Calculations on face-centered cubic Th with TPSS yield an electronic density of states near the Fermi level (within about 0.4 eV) of 1.389 states/eV per atom. With PET-OMat-S (machine-learned potential), we obtain for Mg1 N2 Zr1(11-20) in R-3m (t_film = 4.8 Å) an E_surf of 2.7 J m⁻². Calculations on Hf1 Mo1 N2(11-20) in P-6m2 (t_film = 4.5 Å) with DFT-PBE (remark: doubtful: it includes the strain energy of another functional's geometry) yield an E_surf of 1.6 J m⁻². Calculations on Be1 F6 Zn2 in C222 with PBE+D3(BJ) (remark: doubtful: it includes the strain energy of another functional's geometry) yield a BeF2–ZnF2 mixing energy (P6222 endmembers as reference) of -20.21 meV/atom.